When a sheet of BiSbSeTe2 in P2/m (1 layer) is calculated with r2SCAN+D3(BJ), the electron affinity (EA) is 4.4 eV.
We ran HSE06@PBE on the (10-10) surface of wurtzite InP in P63mc (14.4 Å film) and found that its electron affinity (EA) is 3.9 eV. As measured, InP (F-43m) has an electron affinity of 4.4 eV (300 K).
We ran r2SCAN+D3(BJ) on a nanosheet of ordered InSe$_{0.5}$S$_{0.5}$ in P6$_{3}$mc (2 ML) (remark: doubtful) and found that its electron affinity (EA) is 4.4 eV.
When a nanosheet of YOI (yttrium oxyiodide) in P4/nmm (1 layer thick) is calculated with HSE06@PBE, the electron affinity (EA) is 2.2 eV.
When zinc-blende gallium antimonide (110) (10.8 Å thick layer) is calculated with DFT-LDA, the electron affinity (EA) is 4.3 eV. Experimentally, it has an electron affinity of 4.06 eV (single crystal, (110) face, photoelectric threshold minus gap).
When the (10-11) surface of Mg$_{3}$P$_{2}$ (magnesium phosphide) in P-3m1 (12.5 Å thick layer) is calculated with DFT (PBE), the electron affinity (EA) is 4.1 eV.
When a nanosheet of ordered In$_{0.5}$Ga$_{0.5}$Se in P-3m1 (3 ML) is calculated with PBE+D3(BJ) (remark: doubtful), the electron affinity (EA) is 4.7 eV.
When F$_{4}$PbSr (11-20) in R-3m (6.2 Å thick layer) is calculated with DFT (PBEsol), the electron affinity (EA) is 1.4 eV.
We ran HSE06@PBE on a sheet of InGaSeTe in Cm (2 layers) (remark: doubtful) and found that its electron affinity (EA) is 4.0 eV.
We ran HSE06@PBE on zinc-blende gallium phosphide (110) in F-43m (3.8 Å thick layer) and found that its electron affinity (EA) is 3.5 eV. Measurements on it find an electron affinity of 3.45 eV (single crystal, (110) face, cleaved surface, approximate preliminary value, photoemission).
When a (010) film of Si2N2O (about 8 Å thick, with Sb for the outermost N) is calculated with DFT (PBEsol), the electron affinity (EA) is 2.8 eV.
When ordered Ga$_{0.5}$Al$_{0.5}$Sb (11-20) in R3m (8.8 Å thick layer) is calculated with HSE06@PBE, the electron affinity (EA) is 3.7 eV.
We ran r2SCAN meta-GGA on Lu$_{4}$OS$_{5}$ (100) in C2 (9.8 Å thick layer) and found that its electron affinity (EA) is 2.9 eV.
We ran r2SCAN+rVV10 on a nanosheet of MoSe$_{10}$Sn$_{2}$Ti$_{2}$ in C2 (2 ML) (remark: doubtful: the cells may differ in a second way, such as a distortion that only some of them made, so their differences needn't come from the stated change) and found that its electron affinity (EA) is 5.5 eV.
When the (100) surface of stishovite (SiO2) in P42/mnm (8.4 Å film) is calculated with HSE06@PBE, the electron affinity (EA) is 3.4 eV. When SiO2 (amorphous) is measured, the electron affinity is 0.9 eV (300 K, approximate).
When wurtzite beryllium telluride (11-20) (16.0 Å thick layer) is calculated with DFT (PBE), the electron affinity (EA) is 3.0 eV.
We ran HSE06@PBE on ordered GaAs$_{0.8}$Sb$_{0.2}$ (010) in Imm2 (10.2 Å thick layer) and found that its electron affinity (EA) is 4.0 eV.
When a sheet of InSbTe3 is calculated with PBE0@PBE (remark: doubtful), the electron affinity (EA) is 4.2 eV.
When the (101) surface of ZrO2 in P42/nmc (5.9 Å film) is calculated with HSE06@PBE, the electron affinity (EA) is 2.1 eV. When ZrO2 (phase not stated) is measured, the electron affinity is 2.5 eV.
When the (11-20) surface of TiSiC2 in P63mc (8.1 Å film) is calculated with DFT (PBEsol), the electron affinity (EA) is 3.7 eV.
We ran DFT (PBEsol) on Ge$_{2}$SeSnTe$_{2}$ (010) in Cm (4.2 Å thick layer) and found that its electron affinity (EA) is 4.0 eV.
We ran DFT (PBEsol) on the (10-10) surface of 2H-SiC in P63mc (10.7 Å film, hydrogen-capped) and found that its electron affinity (EA) is 2.3 eV.
We ran PBE+D3(BJ) on a nanosheet of Sb$_{2}$SeTe$_{2}$ in R3m (2 ML) (remark: doubtful) and found that its electron affinity (EA) is 4.1 eV.
We ran DFT (PBEsol) on the (100) surface of matlockite-type SrFBr in P4/nmm (4.2 Å film) and found that its electron affinity (EA) is 2.2 eV.